DFT results

| Compound | Space group | Case | Method | Result |
|---|---|---|---|---|
| rhombohedral InB4N2As3 | R3m | - | vdW-DF3-opt2 | DOS near E_F (about ±0.2 eV) 0.113 states/eV per atom |
| monoclinic VWNbS6 | Cm | - | DFT (LDA) | DOS near E_F (about ±0.2 eV) 0.447 states/eV per atom |
| orthorhombic Mg2PdO3 | Immm | sheared by +6.75% between the [100] and [010] axes | vdW-DF | DOS near E_F (about ±0.2 eV) 0.690 states/eV per atom; E(ε) − E(0) 12.17 meV atom⁻¹; σ_shear 5.281 GPa |
| monoclinic Co2AgNi5 | P2 | ε_biax = +1.5% in the (001) plane | DFT-r2SCAN | DOS near E_F (about ±0.2 eV) 0.969 states/eV per atom; spin polarization around the Fermi energy -71.32 %; largest local magnetic moment (spin contribution) 2.020 μ_B; E(ε) − E(0) 5.709 meV atom⁻¹; mean in-plane normal stress in the tension-positive convention 5.345 GPa |
| cubic CsLaTa2O6 | Fm-3m | - | optB88-vdW | DOS near E_F (about ±0.2 eV) 0.310 states/eV per atom |
| rhombohedral TiNb3W3Al | R3 | uniaxial [11-20] strain of +1.5% | BLYP | DOS near E_F (about ±0.2 eV) 0.674 states/eV per atom |
| SnNi4S4 | I-42m | - | BLYP | DOS near E_F (about ±0.2 eV) 0.777 states/eV per atom |
| tetragonal Zr5Mo2 | I4/mmm | - | vdW-DF-C09 | DOS near E_F (about ±0.2 eV) 1.179 states/eV per atom |
| hexagonal gadolinium trihydride | P63/mmc | (0001) plane strained biaxially by +2%, remaining dimensions unchanged | mBEEF | DOS near E_F (about ±0.2 eV) 0.016 states/eV per atom; largest local magnetic moment (spin contribution) 6.846 μ_B; E(ε) − E(0) 4.971 meV atom⁻¹; mean in-plane normal stress in the tension-positive convention 4.111 GPa |
| rhombohedral Nb2VN3 | R32 | uniaxial [1-100] strain of +1.6% | DFT-r2SCAN | DOS near E_F (about ±0.2 eV) 0.101 states/eV per atom; E(ε) − E(0) 3.607 meV atom⁻¹; uniaxial stress σ (positive in tension) 7.423 GPa |
| monoclinic IrPt5 | C2/m | external pressure of 4 GPa | OFR2 | DOS near E_F (about ±0.2 eV) 1.554 states/eV per atom |
| CaMgSn2Al | I-4m2 | - | DFT-HSE06 | DOS near E_F (about ±0.2 eV) 0.249 states/eV per atom |